Simulation summary

| compound | space group | system | theory | remark | result | measured |
|---|---|---|---|---|---|---|
| TaSi3CGe3 | Cm | - | PBEsol | - | ΔE_f 0.37 eV atom⁻¹ | - |
| WSTe | #164 | - | LDA | - | theoretical lowest direct band-gap energy E_dir 1.475 eV | - |
| AlSbO3 | #221 | - | HSE06 | - | theoretical energy band gap 1.96 eV | - |
| hexagonal LaH3O3 | #176 | - | PBE | - | ΔE_f -1.95 eV atom⁻¹ | formation enthalpy = -1410 kJ/mol (298.15 K) |
| B2 AuCd | Pm-3m | - | PBE | - | mass density 13.20 g/cm^3; avg. NN distance r_NN 2.935 Å; a-axis length 3.389 Å; average nearest-neighbor distance at the 8-coordinate Cd site 2.935 Å | a = 3.323 Å (β1 (B2), stable above 60-80 °C); AuCd (trigonal, P31m): density = 14.02 g/cm³ (298 K, X-ray density, X-ray diffraction) |
| KCdSb | P4/nmm | -1.5% uniaxial strain along [110] | r2SCAN | - | elastic strain energy 0.876 meV atom⁻¹; uniaxial tensile stress (negative in compression) -0.599 GPa | - |
| cubic ZrOS | - | - | SevenNet-l3i5 (machine-learned potential) | without LO-TO splitting | ω_max(Γ) 538 cm⁻¹ | - |
| ordered ZnS0.5Se0.25Te0.25 | #25 | - | PBEsol | - | effective mass of electrons 0.12 m0 | - |